1. Ca2Pt3O8 [R-3m, #166]: DFT-r2SCAN formation energy -1.54 eV per atom
2. PbSnSe2 [R-3m, #166]: r2SCAN+rVV10 G 32 GPa, Young's modulus 80 GPa
3. Hg2CdTe2S [Imm2, #44]: the study of doping limits (r2SCAN+rVV10, against HSE06's band edges) p-type dopability limit above the valence band edge -0.22 eV, n-type doping limit below the conduction band minimum -0.48 eV
4. KZn4As2P (10-14) surface [R-3m, #166]: band alignment in G0W0 (on r2SCAN's bands) E_vac − E_VBM (G0W0, lowest-energy surface) 4.15 eV, electron affinity χ of the lowest-energy surface from G_0W_0 3.56 eV